Task: estimate the r²SCAN+rVV10 result for (dimethylamino)dimethyl(octyl)silane adsorbed on clean TiN (100) facet (lateral cell area: 1.78 nm²) (remark: crowded by its periodic images).
Answer: adsorption-induced change in cell dipole moment, positive with the positive end outward 0.52 e Å, adsorption-induced change in work function, ΔW -0.54 eV, zero-point vibrational energy correction to E_ads 0.03 eV and harmonic ΔS of adsorption at 250 °C and 1 bar -259 J/(mol K)

Q: What does r²SCAN+rVV10 give for H2 adsorbed on amorphous Al2O3 with 7.2 OH per nm², carrying the product of O-H* + RuCp2 → O-Ru(C5H5)* + CpH (1.11 nm² cell) (remark: a bond of the adsorbed molecule is much longer than in the gas; one patch of a glass that a learned potential made; the slab has a lower form)?
A: The adsorption-induced change in cell dipole moment, positive with the positive end outward is 0.16 e Å, the zero-point vibrational energy correction to E_ads is 0.16 eV and the harmonic ΔS of adsorption at 250 °C and 1 bar is -127 J/(mol K).

Task: estimate the r²SCAN+rVV10 result for dimethylamine adsorbed on a full inhibitor layer of (dimethylamino)trimethylsilane (bound by SiMe3(NMe2) + H* → SiC3H9* + C2H7N; 0.7 per nm²) on methyl-functionalized amorphous SiO2 (model of SiOCH) with 2.8 Si-CH3/nm² and 1.4 OH/nm² (lateral cell area: 1.45 nm²) (remark: one patch of a glass that a learned potential made; the slab may have a lower form).
Answer: adsorption-induced change in cell dipole moment, positive with the positive end outward -0.11 e Å, zero-point vibrational energy correction to E_ads 0.02 eV and harmonic ΔS of adsorption at 250 °C and 1 bar -137 J/(mol K)

Task: estimate the r²SCAN+rVV10 result for H2 adsorbed on amorphous TiO2 with 4.1 OH per nm², carrying the product of O-H* + Mo(NtBu)2(NMe2)2 → O-Mo(NtBu)2(NMe2)* + HNMe2 (1.46 nm² cell) (remark: one patch of a glass that a learned potential made; the precursor's own reaction is doubtful).
Answer: adsorption-induced change in cell dipole moment, positive with the positive end outward 0.11 e Å, zero-point vibrational energy correction to E_ads 0.10 eV and harmonic ΔS of adsorption at 250 °C and 1 bar -100 J/(mol K)

Task: estimate the r²SCAN+rVV10 result for H2 adsorbed on AlN(0001), with NH2 on three in four of the top Al atoms and NH3 on the rest, carrying the product of N-H* + Ru(dmpd)2 → N-Ru(dmpd)* + Hdmpd (lateral cell area: 1.00 nm²) (remark: the polar slab has an unscreened field; the precursor's own reaction is doubtful; the reference surface relaxed to a lower form).
Answer: adsorption-induced change in cell dipole moment, positive with the positive end outward 0.00 e Å, zero-point vibrational energy correction to E_ads 0.03 eV and harmonic ΔS of adsorption at 250 °C and 1 bar -53 J/(mol K)

Task: estimate the r²SCAN+rVV10 result for bis(ethylcyclopentadienyl)ruthenium adsorbed on (3 OH + 1 H2O) per 4 top Ga atoms on GaN(0001) (lateral cell area: 1.05 nm²) (remark: the polar slab has an unscreened field; the slab has a lower form).
Answer: adsorption-induced change in cell dipole moment, positive with the positive end outward 0.15 e Å, zero-point vibrational energy correction to E_ads 0.02 eV and harmonic ΔS of adsorption at 250 °C and 1 bar -185 J/(mol K)

Q: What does r²SCAN+rVV10 give for (1,3-cyclohexadiene)(methylcyclopentadienyl)iridium adsorbed on bare Ru(0001) (1.01 nm² cell) (remark: crowded by its periodic images; the adsorbed molecule has a nearly broken bond)?
A: The adsorption-induced change in cell dipole moment, positive with the positive end outward is 0.95 e Å, the adsorption-induced change in work function, ΔW is -1.74 eV, the zero-point vibrational energy correction to E_ads is -0.21 eV and the harmonic ΔS of adsorption at 250 °C and 1 bar is -224 J/(mol K).

Q: What does r²SCAN+rVV10 give for MoCl5 adsorbed on (2×1) oxygen-covered Mo(110) surface (½ ML in threefold sites) (lateral cell area: 1.12 nm²) (remark: includes a rearrangement of the surface; the adsorbed molecule has a nearly broken bond)?
A: The adsorption-induced change in cell dipole moment, positive with the positive end outward is -0.30 e Å, the adsorption-induced change in work function, ΔW is 0.48 eV, the zero-point vibrational energy correction to E_ads is 0.02 eV and the harmonic ΔS of adsorption at 250 °C and 1 bar is -187 J/(mol K).

Q: What does r²SCAN+rVV10 give for (cyclopentadienyl)tris(dimethylamido)hafnium adsorbed on clean copper (100) surface (lateral cell area: 1.01 nm²) (remark: crowded by its periodic images; the adsorbed molecule has a nearly broken bond)?
A: The adsorption-induced change in cell dipole moment, positive with the positive end outward is 0.81 e Å, the adsorption-induced change in work function, ΔW is -1.51 eV, the zero-point vibrational energy correction to E_ads is -0.08 eV and the harmonic ΔS of adsorption at 250 °C and 1 bar is -218 J/(mol K).

Task: estimate the r²SCAN+rVV10 result for HfCl4 adsorbed on bare tetragonal W2N(001), of the β-Mo2N type (1.46 nm² cell) (remark: the slab has a lower form).
Answer: adsorption-induced change in cell dipole moment, positive with the positive end outward 0.00 e Å, adsorption-induced change in work function, ΔW -0.01 eV, zero-point vibrational energy correction to E_ads 0.04 eV and harmonic ΔS of adsorption at 250 °C and 1 bar -207 J/(mol K)

Q: What does r²SCAN+rVV10 give for H2 adsorbed on a full inhibitor layer of diethyl sulfide (bound by Et2S → C2H5S* + C2H5*; 2.7 per nm²) on bare W(110) (1.48 nm² cell) (remark: the reference surface relaxed to a lower form)?
A: The adsorption-induced change in cell dipole moment, positive with the positive end outward is 0.01 e Å, the adsorption-induced change in work function, ΔW is 0.00 eV, the zero-point vibrational energy correction to E_ads is 0.02 eV and the harmonic ΔS of adsorption at 250 °C and 1 bar is -35 J/(mol K).

Q: What does r²SCAN+rVV10 give for MoO2Cl2 adsorbed on H-covered Si0.5Ge0.5(100)-(2×1) in which both atoms of every dimer carry one H each (lateral cell area: 1.22 nm²) (remark: one random arrangement of the alloy)?
A: The adsorption-induced change in cell dipole moment, positive with the positive end outward is -0.07 e Å, the zero-point vibrational energy correction to E_ads is 0.01 eV and the harmonic ΔS of adsorption at 250 °C and 1 bar is -164 J/(mol K).